DFT results

Zn at the Σ13 (320)[001] symmetric tilt grain boundary in fcc Cu, one solute atom per 0.69 nm²
functional: DFT-PBEsol
remark: the same calculation in r2SCAN missed its lab check
segregation energy at the preferred site with respect to the substitutional position in bulk Cu (negative = exothermic): -0.19 eV